1. a-InGaZnO4 model prepared by cooling at 270 K/ps, O atom (bonded to 2 In and 1 Zn; 3.01 Å from the defect) at interstitial H (charge -1; as a hydroxyl; nearest metals Ga at 2.5 Å, Zn at 2.6 Å, Ga at 2.6 Å, In at 2.8 Å and Ga at 3.0 Å): r2SCAN meta-GGA (remark: not checked against measurements; a learned potential made the glass; metals trap two of the electrons, and in HSE06 such forms are almost never as stable as charge +1; includes a lasting rearrangement of the glass; without the cell's charged background, about 0.2 eV higher per unit of positive charge; with the core hole its sign may differ) initial-state O 1s core-level shift (CLS) from the mean O binding energy in the defect-free film -0.44 eV, O 1s BE shift (initial state only, same atom, defective minus pristine) 0.34 eV
2. non-crystalline In–Ga–Zn oxide with [In]:[Ga]:[Zn] = 2:1:1, O atom (bonded to 2 Ga and 2 Zn; 3.71 Å from the defect) at interstitial H (charge -1; as H on metal; nearest metals Zn at 1.7 Å, Zn at 1.8 Å, In at 2.1 Å, In at 3.1 Å and In at 3.3 Å): r2SCAN meta-GGA (remark: not checked against measurements; a learned potential made the glass; usually not the lowest form at this charge; without the cell's charged background, about 0.2 eV higher per unit of positive charge; with the core hole its sign may differ) initial-state O 1s core-level shift (CLS) from the mean O binding energy in the defect-free film 0.47 eV, O 1s BE shift (initial state only, same atom, defective minus pristine) 0.05 eV